First-principles data

| crystal | space group | system | functional | average outward relaxation of the first-neighbor shell around the defect [Å] | displacement d_max of the most displaced host atom [Å] |
|---|---|---|---|---|---|
| alpha-Ti | - | neutral V_Ti, 36-atom supercell | DFT-PBE | -0.014 | 0.044 |
| TaRuSb | F-43m | neutral Sb-on-Ta antisite, 24-atom cell | DFT-PBEsol | 0.024 | 0.050 |
| InGaSSe | P6̄m2, hexagonal | neutral Se_S, 32-atom supercell | PBE+D3(BJ) | 0.038 | 0.038 |
| SrCu₂Sb₂ | P4/nmm, tetragonal | neutral V_Sr, 30-atom supercell | DFT (r2SCAN) | -0.021 | 0.051 |
| Ti₈C₅ | R3̄m, rhombohedral | neutral V_Ti (4-fold site), 26-atom supercell | DFT (r2SCAN) | 0.079 | 0.112 |
| Y₃GaAlN₅ | Cm, monoclinic | neutral V_Y (site 1 of 3), 30-atom supercell | DFT-PBEsol | 0.146 | 0.211 |
| cubic double perovskite Sr₂AlTaO₆ | - | neutral V_Sr, 40-atom supercell | DFT-PBE | 0.066 | 0.076 |
| TiO₂-II | - | neutral V_Ti, 24-atom supercell | DFT-PBEsol | 0.157 | 0.292 |
| B2 MgTl | - | neutral V_Mg, 32-atom supercell | DFT-PBEsol | -0.123 | 0.123 |
| Cs₂SrV₄O₁₂ | P4/mmm, tetragonal | neutral Vac_Cs, 38-atom supercell | DFT-PBE | 0.045 | 0.116 |
| thortveitite-type Y₂Si₂O₇ | - | neutral V_Si, 33-atom supercell | DFT-PBE | 0.196 | 0.587 |
| SnGeSSe | R3m, rhombohedral | neutral Se_S, 28-atom supercell | DFT (r2SCAN) | 0.045 | 0.079 |
| ordered Ge₁.₅Si₁.₅N₄ | R3̄m, rhombohedral | neutral V_Si (6-fold site), 28-atom supercell | DFT-PBE | 0.138 | 0.138 |
| ScPb₂TaO₆ | Amm2, orthorhombic | neutral V_Pb, 30-atom supercell | DFT-PBEsol | 0.243 | 0.647 |
| In₂Ga₃Al₂As₇ | P1, triclinic | neutral In_Al (site 2 of 2), 28-atom supercell | DFT-PBEsol | 0.129 | 0.140 |
| CuCrS₂ | R3m, rhombohedral | neutral Cr_Cu, 28-atom supercell | DFT-PBEsol | 0.004 | 0.056 |
| ordered Hf₀.₂₅Zr₀.₇₅O₂ | Amm2, orthorhombic | neutral V_Zr (site 2 of 2), 24-atom supercell | DFT-PBEsol | 0.274 | 0.345 |
| NbMoS₂Se₂ | P6̄m2, hexagonal | neutral V_Mo, 24-atom supercell | r²SCAN+D3(BJ) | 0.004 | 0.052 |
| ordered Sn₀.₅Si₀.₁₂₅Ge₀.₃₇₅ | P3m1, trigonal | neutral V_Si, 32-atom supercell | DFT-PBEsol | -0.473 | 1.929 |
| AlAs | Imm2 | neutral As-on-Al antisite, under -1.6% of biaxial strain in the (110) plane, 32-atom cell | DFT-PBEsol | 0.128 | 0.176 |
| 8H-ZnS | P6₃mc, hexagonal | neutral V_Zn (site 2 of 4), 48-atom supercell | DFT (r2SCAN) | -0.048 | 0.090 |
| ordered Zr₀.₅Ti₀.₅Si | Pmn2₁, orthorhombic | neutral V_Ti, 32-atom supercell | DFT-PBE | -0.069 | 0.121 |
| EuGe2-type SrGe₂ | - | neutral V_Sr, 27-atom supercell | DFT-PBEsol | -0.022 | 0.056 |
| W2C | Pbcn | neutral W vacancy, 24-atom cell | DFT-PBEsol | -0.070 | 0.129 |